Computed values

TiF3(AsH3) + F⁺ + 2e⁻ channel in the electron ionization of gas-phase TiF4(AsH3); PBE0-D3(BJ)//ωB97X-D3(BJ) (remark: not checked against measurements); thermochemical onset at 0 K: 22.84 eV